[r²SCAN+rVV10] bare W(110) slab, reaction Zr(NMe2)4 → C8H23N4Zr* + H* (by C-H scission; Zr(NMe2)4 = tetrakis(dimethylamido)zirconium) at a full inhibitor layer of aniline (bound by aniline → C6H6N* + ½ H2; 2.0 per nm²), less one molecule per cell,, supercell area of 1.48 nm² (remark: not checked against measurements; from a constrained structure, not a true saddle): transition-state energy referenced to the reactants at infinite separation = -2.47 eV, ETS − EIS, with the adsorbed state as initial state (IS) = 0.20 eV, ETS(inhibited) − ETS(uninhibited), each at its best site = 1.31 eV
[transition-state theory with Eckart tunneling on r²SCAN-D4//ωB97X-D3(BJ)] the gas-phase ligand exchange SiH2Cl2 + Al(C2H5)3 → SiHCl2CH2CH3 + AlH(C2H5)2 (remark: not checked against measurements): log10 rate constant (cm3 molecule-1 s-1, 100 °C, high-P limit) = -22.8, log10 rate constant (cm3 molecule-1 s-1, 200 °C, high-P limit) = -21.4, log10 rate constant (cm3 molecule-1 s-1, 300 °C, high-P limit) = -20.4, log10 rate constant (cm3 molecule-1 s-1, 400 °C, high-P limit) = -19.6
[ωB97M-V//ωB97X-D3(BJ)] gas-phase dissociative ionization e⁻ + Sn(nBu)Cl3 → SnCl3 + nBu⁺ (rearranged) + 2 e⁻ (remark: not checked against measurements): thermochemical threshold at 0 K = 9.81 eV
[transition-state theory on r²SCAN+rVV10] non-crystalline Si3N4 with 4.3 surface NH2 and 4.3 surface NH per square nanometer, HfCl4 adsorbed on a full inhibitor layer of benzoic acid (bound by PhCOOH + NH2* → C7H5O2* + NH3; 4.3 per nm²), less one molecule per cell,, supercell area of 1.16 nm² (remark: not checked against measurements; one patch of a glass that a learned potential made; the slab has a lower form; with estimated vibrations): Arrhenius activation energy Ea,des for desorption of the intact molecule, T = 250 °C = 0.49 eV, log10 of the frequency factor for molecular desorption in s⁻¹ at 250 °C = 16.5, log10 k_des (k_des in s⁻¹) for desorption of the intact molecule at 150 °C = 10.6, log10 k_des (k_des in s⁻¹) for desorption of the intact molecule at 250 °C = 11.7, log10 k_des (k_des in s⁻¹) for desorption of the intact molecule at 350 °C = 12.5
[rev-vdW-DF2] CH3CH(C)NCHCNCCH2/Ni(111) adsorption system: Bader charge on the adsorbate (net) = -1.27 e, adsorption-induced work function change at a coverage of one adsorbate per 0.85 nm² = -0.84 eV, top harmonic vibrational frequency of the adsorbed species = 3051 cm^-1
[r²SCAN + a Boltzmann size-effect model] Li2MgIn (Fm-3m), (001) top surface, current along [110], single crystal with fully diffuse surfaces (remark: not checked against measurements; its bulk resistivity comes from a calculation that missed its lab check): line resistivity at 295 K (5 nm CD, aspect ratio 1) = 33.2 μΩ·cm, line resistivity at 295 K (10 nm CD, aspect ratio 1) = 20.8 μΩ·cm, line resistivity at 295 K (20 nm CD, aspect ratio 1) = 14.5 μΩ·cm
[r²SCAN+rVV10] a-Al2O3 (7.2 OH/nm²), Si atom (bonded to C and 3 Cl, and to O of the surface) of intact adsorbed Si(nPr)Cl3, surface coverage 0.90 nm⁻² (remark: one small patch, and a learned potential made the glass; the surface is metastable, as it has a lower form; at best metastable, as a reacted form is lower; a bond of the surface opens): length of the Si–C bond = 1.87 Å, Si-Cl bond length (min) = 2.08 Å, maximum Si–Cl bond length = 2.37 Å, r(Si_ads–O_surf) = 1.73 Å, vertical position with respect to the top non-H surface atom prior to adsorption = 1.0 Å
[r²SCAN+rVV10] substrate-free Hf0.5Zr0.5O2 film with a thickness of 8 cation layers, cut parallel to the (011) plane of the polar Pca21 crystal, polar c axis, layer-by-layer Hf/Zr ordering, 1 adsorbed HCl per face per 37 Å² surface unit cell (remark: not checked against measurements; it may have no barrier to the lower form; only metastable): cation layer 7–8 spacing change vs. bulk (layer 1 at the positive polar face) = -11.4 %
[HSE06+rVV10 on r²SCAN+rVV10 geometries] one Cu atom on suspended single-layer 1H-MoSe2 with two vertically aligned Se vacancies, one per face (remark: the same calculation in r2SCAN+rVV10 missed its lab check): maximum binding energy over all sites, relative to the free atom (positive = bound) = 2.94 eV, penetration transition-state energy vs. free atom = -0.62 eV, most favorable site energy, adatom on the perfect sheet as reference = -1.67 eV, energy at the through-sheet saddle point with respect to an adatom on the defect-free sheet = 0.65 eV
[binary-encounter-Bethe (BEB) theory on Hartree-Fock orbitals with an ωB97M-V threshold] gaseous BMe(OH2), name: aqua(methyl)boron (remark: not checked against measurements): k_ion (Maxwellian electrons, kBT = 2 eV) = 2.2e-16 m³/s, k_ion (Maxwellian electrons, kBT = 3 eV) = 1.6e-15 m³/s, k_ion (Maxwellian electrons, kBT = 5 eV) = 9.7e-15 m³/s, k_ion (Maxwellian electrons, kBT = 10 eV) = 5e-14 m³/s
[r²SCAN] Zr3O (R-3c), r2SCAN structure: average Fermi velocity = 3.16 ×10⁵ m/s
[HSE] cubic SrTiO3 (Pm-3m), interstitial Co (remark: a lower state may be missing; this method missed its lab check on levels): zero-phonon line for electron capture in charge state +3 = 1.88 eV, reorganization energy for electron capture by the q = +3 defect = 0.98 eV, average phonon energy ⟨ħω⟩ for electron trapping at a defect of charge +3 = 78 meV, S (Huang–Rhys, lower bound) for e⁻ capture at q = +3 = 12.5, classical barrier for electron capture by multiphonon emission at a center of charge +3 = 0.21 eV, emission peak energy for radiative electron capture in charge state +3 = 0.90 eV
[transition-state theory on ωB97M-V//r²SCAN+rVV10] a-SiO2 (4.1 OH/nm²), reaction O-H* + Mo(C6H6)2 → O-Mo(C6H6)(C6H6·H)* at a full inhibitor layer of (dimethylamino)trimethylsilane (bound by SiMe3(NMe2) + H* → SiC3H9* + C2H7N; 2.8 per nm²), 1.45 nm² periodic slab, gas held at 10 Pa (remark: not checked against measurements; a spectator ligand has slipped on or left its metal; a structure isn't fully relaxed; one patch of a glass that a learned potential made; the product can fall back, so it assumes a further step that takes 1 s; the slab has a lower form; with estimated vibrations): log10 of the net rate per site in s⁻¹ at 150 °C, ignoring competing reactions = -35.8, log10 of the net rate per site in s⁻¹ at 250 °C, ignoring competing reactions = -31.6, log10 of the net rate per site in s⁻¹ at 350 °C, ignoring competing reactions = -28.8
[ωB97X-D3(BJ)] gaseous TaCl5(CO), name: carbonylpentachlorotantalum: Ta partial atomic charge (Hirshfeld) = 0.54 e, lowest net atomic charge on Cl from Hirshfeld population analysis = -0.15 e, highest Hirshfeld charge on any Cl atom = -0.08 e, charge on the carbonyl ligand from Hirshfeld population analysis = 0.15 e
[ωB97M-V/C-PCM//B3LYP-D4] Si-O bond-breaking step in wet etching of SiO2 (modeled by the Si(OH)3-OSiH3 cluster) by liquid water, extra explicit H2O: 6, medium: pure water, mechanism: associative (remark: this method missed its lab check): largest free energy barrier at 25 °C measured from the reactants or any preceding minimum = 82.5 kJ mol⁻¹, base-10 logarithm of the per-bond Eyring rate (s⁻¹) in neat water at 25 °C = -1.7
[ωB97M-V//r²SCAN+rVV10] NiF2(110), reaction Ni* + 2 F* + HCl(g) → Ni vacancy + NiFCl(g) + HF(g) at a top Ni atom (originally bonded to 5 F), 1.20 nm² cell (remark: r2SCAN+rVV10 missed its lab check on which materials etch): overall reaction energy per removed atom = 5.08 eV